* CH3CCH3* dissociation into CH3CCH2* and H* on the Si-terminated C49-TiSi2(021) surface (a < c < b): harmonic transition-state theory on optB88-vdW//rev-vdW-DF2 (remark: the same calculation in rev-vdW-DF2 missed its lab check on barriers) log10 of the forward rate constant in s⁻¹ (200 °C) 8.4, log10 of the forward rate constant in s⁻¹ (300 °C) 9.2, log10 of the forward rate constant in s⁻¹ (400 °C) 9.8, log10 of the backward rate constant in s⁻¹ (300 °C, per site at unit coverages) 6.1
* dissociation of adsorbed CHC(CH)NCH into adsorbed CHCCH and HCN on the Si-terminated CoSi2(111) surface: harmonic transition-state theory on optB88-vdW//rev-vdW-DF2 (remark: the same calculation in rev-vdW-DF2 missed its lab check on barriers) log10 of the forward rate constant in s⁻¹ (200 °C) 3.8, log10 of the forward rate constant in s⁻¹ (300 °C) 5.4, log10 of the forward rate constant in s⁻¹ (400 °C) 6.6, log10 of the backward rate constant in s⁻¹ (300 °C, per site at unit coverages) 6.0
* the reaction AlH2I* → AlH2* + I* on Cu(111): harmonic transition-state theory on optB88-vdW//rev-vdW-DF2 (remark: the same calculation in rev-vdW-DF2 missed its lab check on barriers) log10 of the forward rate constant in s⁻¹ (200 °C) 11.9, log10 of the forward rate constant in s⁻¹ (300 °C) 12.1, log10 of the forward rate constant in s⁻¹ (400 °C) 12.1, log10 of the backward rate constant in s⁻¹ (300 °C, per site at unit coverages) 12.3, log10 of the reaction probability per collision from the gas (300 °C) 0.0
* the reaction COH* → OH* + C* on Si-terminated tetragonal MoSi2(112): harmonic transition-state theory on RPBE//rev-vdW-DF2 log10 of the forward rate constant in s⁻¹ (200 °C) 0.3, log10 of the forward rate constant in s⁻¹ (300 °C) 2.4, log10 of the forward rate constant in s⁻¹ (400 °C) 4.0
* reaction Ir(acac)* + O* → Ir(CH3C(O)CC(CH3)O)* + OH* on Ir(111), acac: acetylacetonate: harmonic transition-state theory on optB88-vdW//rev-vdW-DF2 (remark: the same calculation in rev-vdW-DF2 missed its lab check on barriers) log10 of the forward rate constant in s⁻¹ (200 °C, per site at unit coverages) 5.1, log10 of the forward rate constant in s⁻¹ (300 °C, per site at unit coverages) 6.6, log10 of the forward rate constant in s⁻¹ (400 °C, per site at unit coverages) 7.7, log10 of the backward rate constant in s⁻¹ (300 °C, per site at unit coverages) 7.9
* the reaction NH2* + O* → NH* + OH* on Al-terminated RuAl(100): harmonic transition-state theory on rev-vdW-DF2 (remark: this method missed its lab check on barriers; a lower minimum lies just before the saddle) log10 of the forward rate constant in s⁻¹ (200 °C, per site at unit coverages) 6.8, log10 of the forward rate constant in s⁻¹ (300 °C, per site at unit coverages) 7.9, log10 of the forward rate constant in s⁻¹ (400 °C, per site at unit coverages) 8.7
* Ru(CO)4(ads) → Ru(CO)3(ads) + CO(ads) on O-covered Ru(0001), initial O coverage 7.9 atoms nm⁻², 1.02 nm² cell: harmonic transition-state theory on RPBE//rev-vdW-DF2 log10 of the forward rate constant in s⁻¹ (200 °C) 11.7, log10 of the forward rate constant in s⁻¹ (300 °C) 11.9, log10 of the forward rate constant in s⁻¹ (400 °C) 12.0, log10 of the backward rate constant in s⁻¹ (300 °C, per site at unit coverages) 8.1, log10 of the reaction probability per collision from the gas (300 °C, if the layer doesn't block it) -0.1
* reaction cyclo[C(CH2CH3)CH2CH2CH2CH]* → cyclo[C(CH2CH3)CH2CH2CHCH]* + H* on Ni/Si-terminated NiSi(010) (axes b < a < c): harmonic transition-state theory on optB88-vdW//rev-vdW-DF2 (remark: the same calculation in rev-vdW-DF2 missed its lab check on barriers) log10 of the forward rate constant in s⁻¹ (200 °C) 0.8, log10 of the forward rate constant in s⁻¹ (300 °C) 2.9, log10 of the forward rate constant in s⁻¹ (400 °C) 4.4, log10 of the backward rate constant in s⁻¹ (300 °C, per site at unit coverages) 5.4, log10 of the reaction probability per collision from the gas (300 °C) -0.1
* H-elimination step cyclo[CCH2CH(O)CHCHCH]* → cyclo[CCHCH(O)CHCHCH]* + H* on an Mo(110) slab: harmonic transition-state theory on r2SCAN+rVV10//rev-vdW-DF2 (remark: the same calculation in rev-vdW-DF2 missed its lab check on barriers) log10 of the forward rate constant in s⁻¹ (200 °C) 9.2, log10 of the forward rate constant in s⁻¹ (300 °C) 9.9, log10 of the forward rate constant in s⁻¹ (400 °C) 10.4, log10 of the backward rate constant in s⁻¹ (300 °C, per site at unit coverages) 6.2
* cyclo[CCH(O)CH2CH2CCHCH2CH]_ad + O_ad → cyclo[CCH(O)CH2CH2CCHCHCH]_ad + OH_ad on the (111) surface of Rh: harmonic transition-state theory on rev-vdW-DF2 (remark: this method missed its lab check on barriers) log10 of the forward rate constant in s⁻¹ (200 °C, per site at unit coverages) 0.6, log10 of the forward rate constant in s⁻¹ (300 °C, per site at unit coverages) 2.8, log10 of the forward rate constant in s⁻¹ (400 °C, per site at unit coverages) 4.4, log10 of the backward rate constant in s⁻¹ (300 °C, per site at unit coverages) -1.2
* the reaction cyclo[C(CH2CH3)(SiH3)CHCHCHCH]* → cyclo[C(CH2CH3)(SiH2)CHCHCHCH]* + H* on Ru/Si-terminated CsCl-type RuSi(110): harmonic transition-state theory on r2SCAN+rVV10//rev-vdW-DF2 (remark: the same calculation in rev-vdW-DF2 missed its lab check on barriers; it probably has a faster way to split) log10 of the forward rate constant in s⁻¹ (200 °C) 10.3, log10 of the forward rate constant in s⁻¹ (300 °C) 10.9, log10 of the forward rate constant in s⁻¹ (400 °C) 11.3, log10 of the backward rate constant in s⁻¹ (300 °C, per site at unit coverages) 10.1, log10 of the reaction probability per collision from the gas (300 °C) 0.0
* CH3C(O)CHCCH2* → CH3C(O)CHCCH* + H* on Al/Ir-terminated IrAl(110): harmonic transition-state theory on rev-vdW-DF2 (remark: this method missed its lab check on barriers) log10 of the forward rate constant in s⁻¹ (200 °C) 8.4, log10 of the forward rate constant in s⁻¹ (300 °C) 9.2, log10 of the forward rate constant in s⁻¹ (400 °C) 9.7, log10 of the backward rate constant in s⁻¹ (300 °C, per site at unit coverages) 3.0, log10 of the reaction probability per collision from the gas (300 °C) 0.0
* decomposition AlCl3F* → AlCl2F* + Cl* over Al-terminated γ-TiAl(110): harmonic transition-state theory on RPBE//rev-vdW-DF2 log10 of the forward rate constant in s⁻¹ (200 °C) 12.4, log10 of the forward rate constant in s⁻¹ (300 °C) 12.4, log10 of the forward rate constant in s⁻¹ (400 °C) 12.4, log10 of the backward rate constant in s⁻¹ (300 °C, per site at unit coverages) 9.4
* the reaction Al(C2H5)(Cp)* → Al(Cp)* + C2H5* on Al/Co-terminated CoAl(110): harmonic transition-state theory on RPBE//rev-vdW-DF2 log10 of the forward rate constant in s⁻¹ (200 °C) -3.0, log10 of the forward rate constant in s⁻¹ (300 °C) -0.5, log10 of the forward rate constant in s⁻¹ (400 °C) 1.3, log10 of the backward rate constant in s⁻¹ (300 °C, per site at unit coverages) -2.4
* reaction Mo(N(CH3)2)2(NH)* → Mo(HN(CH3)2)(N(CH3)2)N* on Mo/N-terminated β-Mo2N(001): harmonic transition-state theory on optB88-vdW//rev-vdW-DF2 (remark: the same calculation in rev-vdW-DF2 missed its lab check on barriers) log10 of the forward rate constant in s⁻¹ (200 °C) -0.5, log10 of the forward rate constant in s⁻¹ (300 °C) 2.2, log10 of the forward rate constant in s⁻¹ (400 °C) 4.1, log10 of the backward rate constant in s⁻¹ (300 °C) 5.2
* reaction Me-amd* → CH3NC(CH2)NCH3* + H* on Si-terminated IrSi(011) (axes b < a < c), Me-amd: N,N'-dimethylacetamidinate: harmonic transition-state theory on rev-vdW-DF2 (remark: this method missed its lab check on barriers) log10 of the forward rate constant in s⁻¹ (200 °C) 1.8, log10 of the forward rate constant in s⁻¹ (300 °C) 3.7, log10 of the forward rate constant in s⁻¹ (400 °C) 5.1, log10 of the backward rate constant in s⁻¹ (300 °C, per site at unit coverages) 8.8
* loss of one Br atom from adsorbed WBr2 to the W(110) surface, leaving WBr* and Br*: harmonic transition-state theory on RPBE//rev-vdW-DF2 log10 of the forward rate constant in s⁻¹ (200 °C) 7.0, log10 of the forward rate constant in s⁻¹ (300 °C) 8.0, log10 of the forward rate constant in s⁻¹ (400 °C) 8.7, log10 of the backward rate constant in s⁻¹ (300 °C, per site at unit coverages) 6.4
* SiI* → I* + Si* step on silicon-terminated NbSi2(10-12): harmonic transition-state theory on rev-vdW-DF2 (remark: this method missed its lab check on barriers; a pose with a barely broken bond is lower; the saddle is mainly another motion than the bond's breaking) log10 of the forward rate constant in s⁻¹ (200 °C) 7.9, log10 of the forward rate constant in s⁻¹ (300 °C) 8.6, log10 of the forward rate constant in s⁻¹ (400 °C) 9.2
* reaction Al(C2H5)(acac)* → Al(acac)* + C2H5* on Al/Ni-terminated NiAl(110), acac: acetylacetonate: harmonic transition-state theory on rev-vdW-DF2 (remark: this method missed its lab check on barriers) log10 of the forward rate constant in s⁻¹ (200 °C) 3.5, log10 of the forward rate constant in s⁻¹ (300 °C) 5.0, log10 of the forward rate constant in s⁻¹ (400 °C) 6.1, log10 of the backward rate constant in s⁻¹ (300 °C, per site at unit coverages) 10.1
* Ti adatom formation via Ti(CH3CH(CH3)O)* → Ti* + CH3CH(CH3)O* on the Al-terminated (110) face of Al3Ti: harmonic transition-state theory on r2SCAN+rVV10//rev-vdW-DF2 (remark: the same calculation in rev-vdW-DF2 missed its lab check on barriers; the program warned about an electronic state) log10 of the forward rate constant in s⁻¹ (200 °C) 1.2, log10 of the forward rate constant in s⁻¹ (300 °C) 3.1, log10 of the forward rate constant in s⁻¹ (400 °C) 4.5, log10 of the backward rate constant in s⁻¹ (300 °C, per site at unit coverages) 9.7
* reaction Rh(PF3)3* → Rh(PF3)2* + PF3* on Si-terminated MnP-type RhSi(011) (axes b < a < c): harmonic transition-state theory on rev-vdW-DF2 (remark: this method missed its lab check on barriers) log10 of the forward rate constant in s⁻¹ (200 °C) 5.0, log10 of the forward rate constant in s⁻¹ (300 °C) 6.3, log10 of the forward rate constant in s⁻¹ (400 °C) 7.2, log10 of the backward rate constant in s⁻¹ (300 °C, per site at unit coverages) 2.9
* the reaction TaBr* → Ta* + Br* on Si-terminated TaSi2(10-12): harmonic transition-state theory on optB88-vdW//rev-vdW-DF2 (remark: the same calculation in rev-vdW-DF2 missed its lab check on barriers) log10 of the forward rate constant in s⁻¹ (200 °C) -2.9, log10 of the forward rate constant in s⁻¹ (300 °C) -0.2, log10 of the forward rate constant in s⁻¹ (400 °C) 1.7, log10 of the backward rate constant in s⁻¹ (300 °C, per site at unit coverages) 10.8
* breakdown of Al(C2H5)Cl already adsorbed on Al/Sc-terminated Al3Sc(111) into AlCl* and C2H5*: harmonic transition-state theory on rev-vdW-DF2 (remark: this method missed its lab check on barriers) log10 of the forward rate constant in s⁻¹ (200 °C) 0.7, log10 of the forward rate constant in s⁻¹ (300 °C) 2.6, log10 of the forward rate constant in s⁻¹ (400 °C) 4.0, log10 of the backward rate constant in s⁻¹ (300 °C, per site at unit coverages) 6.0
* breakdown of Rh(CH3)(PF3)2 already adsorbed on Al/Rh-terminated RhAl(110) into Rh(PF3)2* and CH3*: harmonic transition-state theory on optB88-vdW//rev-vdW-DF2 (remark: the same calculation in rev-vdW-DF2 missed its lab check on barriers) log10 of the forward rate constant in s⁻¹ (200 °C) 11.5, log10 of the forward rate constant in s⁻¹ (300 °C) 11.7, log10 of the forward rate constant in s⁻¹ (400 °C) 11.8, log10 of the backward rate constant in s⁻¹ (300 °C, per site at unit coverages) 6.7